Computed values

compound  space group  system  experiment  method  result
6H-SiC  P63mc, #186  -1.2% biaxial strain in the (11-20) plane  unstrained SiC (α (mainly 6H), P63mc): band gap 2.86 eV (298 K)  HSE06@PBE  theoretical band-gap energy 2.83 eV
α-Sn2P2O7  -  +3% biaxial strain in the (001) plane  -  PBEsol  longest Sn–X distance (X = first-shell neighbor) 2.235 angstrom; lattice strain perpendicular to the (001) planes -0.364 %
ZrHfSr2O6  C2/m, #12  -  -  MS2  theoretical E_g^dir 4.161 eV
Mg3Pd3As4  P-43m  on the lattice of Mg3Cu3As4  -  AM05  mean density of states in a window of roughly ±0.2 eV centred on E_F 0.494 states/eV per atom